DFT results

* SnIn3Au2 [R3m, No. 160]: GGA-PBEsol N(E) within ~0.2 eV of EF 0.358 states/eV per atom
* IrEuGe3 [I4mm, No. 107]: GGA-PBEsol N(E) within ~0.2 eV of EF 1.090 states/eV per atom, spin polarisation of the electronic states near the Fermi level 71.95 %, maximum site-projected spin moment 6.469 μ_B
* Sb2S2Te [I4/mmm, No. 139], at a pressure of 4 GPa: GGA-PBE (remark: doubtful) N(E) within ~0.2 eV of EF 0.111 states/eV per atom
* Nb3Zr2C2N3 [I4mm, No. 107], +3% biaxial (100) strain at constant perpendicular cell length: RPBE N(E) within ~0.2 eV of EF 0.392 states/eV per atom
* Ti3HfSi4 [Pm, No. 6], (001) biaxial strain, ε = -2%: optB86b-vdW N(E) within ~0.2 eV of EF 0.307 states/eV per atom
* Ge2Ga2Te5 [P-3m1, No. 164]: rSCAN N(E) within ~0.2 eV of EF 0.336 states/eV per atom
* Cr2Y2O3S3 [P-4m2, No. 115], in the unit cell of Y2Ti2O3S3: DFT-LDA N(E) within ~0.2 eV of EF 0.349 states/eV per atom, spin polarisation of the electronic states near the Fermi level 92.01 %, maximum site-projected spin moment 2.893 μ_B
* BiLa2MgO6 [R-3, No. 148], at a pressure of 4 GPa: revPBE+D3(BJ) N(E) within ~0.2 eV of EF 0.438 states/eV per atom